First-principles data

4H-silicon carbide in P6_3mc, Be dopant on a Si site complexed with a S dopant on a C site, 4H polytype, 0 charge state, at the C site with 4 Si neighbors at 1.89 Å and the Si site with 4 C neighbors at 1.89–1.90 Å | r2SCAN (remark: such values missed their lab check; the frozen core may make Si's shifts 10 to 20% too large) | initial-state Si 2p binding-energy shift from the perfect crystal (mean over 2 atoms 2.7 Å from the defect's centre) 0.56 eV | initial-state Si 2p binding-energy shift from the perfect crystal (one atom 2.8 Å from the defect's centre) 0.60 eV | initial-state Si 2p binding-energy shift from the perfect crystal (mean over 4 atoms 3.1 Å from the defect's centre) -0.19 eV | initial-state Si 2p binding-energy shift from the perfect crystal (mean over 2 atoms 3.5 Å from the defect's centre) -0.31 eV | initial-state Si 2p binding-energy shift from the perfect crystal (mean over 2 atoms 3.7 Å from the defect's centre) -0.33 eV